DFT results

PBE+D3(BJ) gives KSn2 in Fd-3m (on the lattice of KBi2) (remark: doubtful) a D(E) averaged from about 0.2 eV below to about 0.2 eV above EF of 0.985 states/eV per atom.
DFT (PBE) gives CdZn2S3 in P3m1 ([11-20] axis strained uniaxially by +3%) a mean atomic volume of 22.3 A^3/atom.
DFT (PBE) predicts that Hg2SeTe in R3m has a volumetric mass density of 7.476 g/cm³, an average nearest-neighbour interatomic distance of 2.755 Å, a length of lattice vector a of 4.573 Å, a c of 22.36 Å and a ⟨dNN⟩ (Hg site, 4-fold coordination) of 2.800 Å.
PBE+U predicts that K3GdF6 in P21/c has a largest single-site spin moment (m_max) of 6.830 μB.
DFT (PBEsol) predicts that K2PbCdCl6 in P4/mmm (remark: without LO-TO splitting) has an ω_max(Γ) of 271 cm⁻¹.
r2SCAN+rVV10 predicts that WTaS4 in P-6m2 has a computed band gap of 0.00 eV.
DFT-LDA gives InBN2 in Pmma an average electron effective mass of 0.21 m₀.
DFT-LDA gives PbSiN2 in P3m1 ((0001) in-plane biaxial strain of +1%) a hole effective mass (harmonic mean over directions) of 0.457 m₀.
r2SCAN+rVV10 gives MgGeO2 in P4/nmm a formation energy from the elements of -1.80 eV/atom.
AM05 gives YNi2B2C in I4/mmm a D(E) averaged from about 0.2 eV below to about 0.2 eV above EF of 0.461 states/eV per atom.
HSE06@PBE predicts that MgSiO3 in R32 ([1-100] axis strained uniaxially by -1.2%) has a computed band gap of 6.86 eV. Measurements on unstrained MgSiO3 (enstatite, Pbca) find a band gap of 8.8 eV (300 K, normal-incidence specular reflectance).
RPBE gives MgPb3 in P-6m2 a D(E) averaged from about 0.2 eV below to about 0.2 eV above EF of 0.493 states/eV per atom, a mean carrier speed at the Fermi energy of 10.69 10⁵ m/s, a GH of 6.83 GPa, a VRH-averaged elastic modulus E of 19.14 GPa, a C11 of 42.86 GPa and a C12 of 26.68 GPa.